Calculated properties

When CuInPCl in P-6m2 is calculated with PBE, the formation enthalpy is 0.08 eV atom⁻¹. When hexagonal iron tin silicide Fe$_{2}$SnSi in P$\bar{6}$m2, No. 187 is calculated with LDA (remark: doubtful: it includes the strain energy of another functional's geometry), the formation enthalpy is -0.18 eV atom⁻¹. When trigonal tantalum niobium vanadium nitride TaNbVN$_{3}$ in P3m1, No. 156 is calculated with PBE (remark: doubtful: it includes the strain energy of another functional's geometry), the formation enthalpy is -1.14 eV atom⁻¹. When ThCo2 in P6/mmm is calculated with r²SCAN (remark: doubtful: a missing or small moment may come from starting with too little spin, or none), the formation enthalpy is -0.02 eV atom⁻¹. We ran WC on double perovskite FeCrLa$_{2}$O$_{6}$ in R$\bar{3}$, No. 148 (remark: not the ground state; doubtful: it includes the strain energy of another functional's geometry) and found that its formation enthalpy is -2.64 eV atom⁻¹. We ran revTPSS on orthorhombic lead hafnium titanium oxide Pb$_{3}$HfTi$_{2}$O$_{9}$ in Pmm2, No. 25 (remark: doubtful: it includes the strain energy of another functional's geometry) and found that its formation enthalpy is -2.41 eV atom⁻¹. We ran r2SCAN+D3(BJ)+SOC on cubic cesium silver indium iodide Cs$_{2}$AgInI$_{6}$ in Fm$\bar{3}$m, No. 225 and found that its formation enthalpy is -1.25 eV atom⁻¹. When Na2LiFeF6 in P-3m1 is calculated with PBE, the formation enthalpy is -2.49 eV atom⁻¹.